Simulation summary

DFT (r2SCAN) run on Na at the Cu/TiN coincidence phase boundary with (111) planes facing each other and N-terminated TiN, most compressed Cu site, solute density 1/0.66 nm⁻², coincidence cell 4:3, twist 30°, ε(TiN) = -2.4%, -2.4% (remark: not checked against measurements; an idealized interface, with no sites tried inside the TiN; the two sides sheared, so it depends on the coverage) finished: segregation energy relative to a substitutional site in bulk Cu (negative = favorable segregation) = -0.21 eV